With DFT (r2SCAN), we obtain for Fe2Ni7 (P-31m) a net magnetic moment of 1.19 μB/atom.
Calculations on the neutral oxygen vacancy (site 2 of 4) in La1 Na1 Ni1 O6 W1 (P21/m, No. 11) (40-atom simulation cell) with hybrid DFT (HSE06) yield a theoretical widest gap near the Fermi level of 1.484 eV, a theoretical gap between filled and empty levels of 0.401 eV, a net spin moment of the cell of 6 μB and a largest spin moment on one atom of 1.738 μB.
With DFT (r2SCAN), we obtain for the (10-10) surface of Co3 Ru1 (P-3m1, No. 164) (film thickness 8.9 Å) a work function of 4.77 eV.
With DFT (r2SCAN), we obtain for the (001) surface of alpha-cristobalite GeO2 (film thickness 9.0 Å) an ionization energy of 8.35 eV.
Calculations on a sheet of Cr1 Si1 Te3 (R-3, No. 148) (1 layer thick) with rev-vdW-DF2 yield an ionization energy of 5.13 eV.
Calculations on the neutral zirconium vacancy in C15 ZrMo2 (Fd-3m, No. 227) (24-atom simulation cell) with WC yield a density of states within about 0.4 eV of the Fermi level of 0.872 states/eV per atom.
With DFT (r2SCAN), we obtain for Co2 Ge2 Tm1 (I4/mmm, No. 139) a net magnetic moment of 0.31 μB/atom.
Calculations on D024 ZrPt3 (P63/mmc) with WC yield a density of states within about 0.4 eV of the Fermi level of 0.209 states/eV per atom.
Calculations on the (010) surface of Cs1 F6 La1 Rb2 (C2/m, No. 12) (film thickness 14.0 Å) with HSEsol yield an electron affinity of 1.31 eV.
With AM05, we obtain for BaSrO2 (Cmmm) a formation energy of -2.63 eV/atom.
With hybrid DFT (HSE06), we obtain for the (10-10) surface of Ir1 P1 Zr1 (P-62m, No. 189) (film thickness 5.5 Å) a density of states within about 0.2 eV of the Fermi level of 0.533 states/eV per atom.
Calculations on hexagonal Co3N with DFT-PBEsol yield a lattice constant a of 4.465 Å and a lattice constant c of 4.273 Å.
Calculations on Ag1 Al5 Co2 Cu2 (Cm, No. 8) with DFT (r2SCAN) (remark: doubtful: the average over energy may be far from the value at the Fermi level itself, and can even change the other way) yield a density of states within about 0.4 eV of the Fermi level of 0.365 states/eV per atom.
With DFT (LDA), we obtain for Hf substituting for U (18-fold site) in UCo4B (P6/mmm) (1 in 6) (remark: doubtful) a density of states within about 0.4 eV of the Fermi level of 1.233 states/eV per atom, a spin polarisation near the Fermi level of -21.02 %, a net spin moment of the cell of 4.62 μB and a largest spin moment on one atom of 0.749 μB.
Calculations on the (100) surface of ScHfTaO6 (P42nm) (7.2 Å film) with DFT (r2SCAN) yield an electron affinity of 4.08 eV.
With BEEF-vdW, we obtain for carbon-site nitrogen in C1 Ni6 Zn2 (P4/mmm, No. 123) (site fraction 1/4) a density of states within about 0.4 eV of the Fermi level of 0.635 states/eV per atom.
With HSE12s, we obtain for the (001) surface of Au6Ag5Cu (Immm) (6.1 Å film) a work function of 4.48 eV.
With vdW-DF3-opt1, we obtain for carbon-site bromine (4-fold site) in Al8 C3 N4 (R-3m, No. 166) (site fraction 1/9) a density of states within about 0.4 eV of the Fermi level of 0.146 states/eV per atom.
Calculations on Hg1 Mg4 Se1 Te4 (I-4, No. 82) with TASK yield a hole mass (harmonic mean over directions) of 0.654 m_e.
Calculations on Bi8 Eu3 Mg4 Sr1 (Amm2, No. 38) with MACE-MPA-0 (machine-learned potential) yield a bulk modulus of 34 GPa.
With DFT-PBEsol, we obtain for Al1 Co1 Pt1 Ti1 (I-4m2, No. 119) a density of states within about 0.4 eV of the Fermi level of 0.628 states/eV per atom.
With hybrid DFT (HSE06), we obtain for Hf2 Si1 (I4/mcm, No. 140) a theoretical band gap of 0.00 eV.
With HSE12, we obtain for the (101) surface of Pt2Ag3 (I4/mmm) (11.0 Å film) a theoretical band gap of 0.00 eV.
With vdW-DF3-opt2, we obtain for the (10-10) surface of Ag1 Al1 Y1 (P-62m, No. 189) (film thickness 18.6 Å) a work function of 3.49 eV.